Calculated properties

Within HSE06 on r2SCAN geometries, an O atom (bonded to 3 In and 1 Ga at 1.96 to 2.23 Å) in low-density non-crystalline InGaZnO<sub>4</sub> (mass density 5.53 g/cm³) (quenched structure 8, no defects) (remark: such values missed their lab check; a learned potential made the glass) is found to have a ¹⁷O quadrupolar coupling constant C_Q of -1.82 MHz.
The band of the antisymmetric deformation of CH3 bonded to N (4 modes per cell) at the reacting site after the step O-H* + SiMe3(NMe2) → O-SiMe2(NMe2)* + CH4 on amorphous SiO<sub>2</sub> with 4.1 OH/nm² (supercell cross-section 1.5 nm²) was studied in r2SCAN+rVV10 (remark: not checked against measurements; one small patch, and a learned potential made the glass; noisy force constants; the product may have lower forms), where its integrated IR absorption intensity per cell, polarised along the surface normal equals 9.4 km/mol.